{"compound": "loss of Br⁻ from SnCl3Br on gas-phase electron attachment to leave neutral SnCl3", "method": "PBE0-D3(BJ)//ωB97X-D3(BJ)", "remark": "not checked against measurements", "thermochemical threshold energy at 0 K [eV]": -0.28}
{"compound": "amorphous Al2O3 with 7.2 OH per nm²", "system": "MoOCl4 adsorbed on a full inhibitor layer of bis(dimethylamino)dimethylsilane (bound by SiMe2(NMe2)2 + H* → SiC4H12N* + C2H7N; 1.8 per nm²), less one molecule per cell,, 1.11 nm² cell, gas at 10 Pa", "method": "transition-state theory on r2SCAN+rVV10", "remark": "not checked against measurements; one patch of a glass that a learned potential made; the slab has a lower form; with estimated vibrations", "log10 of the equilibrium fractional coverage by the intact molecule, ignoring reactions (400 °C)": -5.8}
{"compound": "amorphous multicomponent oxide with In, Ga and Zn cations in a mole ratio of 5:1:3", "system": "O atom (bonded to 3 In; to 3 In and 1 Zn without the defect; 3.09 Å from the defect) at interstitial H (charge -1; as H on metal; nearest metals Zn at 1.7 Å, In at 1.9 Å, In at 2.9 Å, Zn at 3.1 Å and In at 3.5 Å)", "method": "r²SCAN", "remark": "such values missed their lab check; a learned potential made the glass; usually not the lowest form at this charge; includes a lasting rearrangement of the glass", "quadrupole coupling C_Q of ¹⁷O [MHz]": 3.89, "field-gradient asymmetry η": 0.83}
{"compound": "interstitial H in amorphous In-Ga oxide (In:Ga = 2:1)", "method": "HSE06", "remark": "a learned potential made the glass; not checked against measurements", "standard deviation over sites of the lowest single-hop barrier (charge +1, the proton moves to another O) [eV]": 0.26}
{"compound": "the gas-phase dissociative electron attachment e⁻ + CF3C≡CF → C3F3 + F⁻", "system": "parent molecule: tetrafluoropropyne", "method": "r2SCAN-D4//ωB97X-D3(BJ)", "remark": "not checked against measurements", "thermochemical threshold energy at 0 K [eV]": 1.31}
{"compound": "Si2CN4", "space_group": "#41", "system": "hydrogen in an interstitial position, Δμi = 0 for all elements, relative to the elemental phases", "method": "rev-vdW-DF2 with HSE06 band edges", "remark": "a lower state may be missing; not checked against measurements", "formation energy with Fermi level in mid gap [eV]": 0.79, "most stable charge with Fermi level in mid gap [e]": -1}
{"compound": "bare anatase TiO2 (101) slab", "system": "top Ti atom (originally bonded to 5 O), periodic surface cell, 1.55 nm² in area", "method": "r2SCAN+rVV10", "Bader charge of the Ti atom [e]": 2.29, "length of the Ti atom's shortest bond to the surface [Å]": 1.77}
{"compound": "surface Lu vacancy on L1_2-Al3Lu(100) with Al/Lu termination", "system": "ideal bulk truncation, energetically most favorable termination", "method": "RPBE + transition-state theory with r2SCAN vibrations", "remark": "the same calculation in r2SCAN missed its lab check on pure metals' adatoms; an unusually large prefactor, for which the harmonic approximation is untested", "log10 of the defect's own diffusion coefficient in cm²/s at 300 °C": -18.5, "log10 of the surface mass-transport diffusivity δD in cm³/s at 100 °C (stoichiometric crystal)": -43.0, "log10 of the surface mass-transport diffusivity δD in cm³/s at 300 °C (stoichiometric crystal)": -30.4, "log10 of the surface mass-transport diffusivity δD in cm³/s at 400 °C (stoichiometric crystal)": -26.9}